Computed values

gas-phase ligand exchange Rh(acac)(cod) + SiH(CH3)3 → RhH(cod) + Si(CH3)3(OC(CH3)(CHC(CH3)(O))), acac: acetylacetonate, cod: 1,5-cyclooctadiene | ωB97X-D3(BJ) | length of the first reactant's rhodium–oxygen bond undergoing reaction: 2.05 Å | Mayer bond order of the reacting Rh-O bond in the first reactant: 0.70 | q_Hirshfeld(Rh) in the first reactant: 0.34 e | length of the silicon–hydrogen bond that reacts in the second reactant: 1.49 Å | Si-H Mayer BO (reacting bond, reactant 2): 0.94 | silicon partial charge in reactant 2 (Hirshfeld scheme): 0.36 e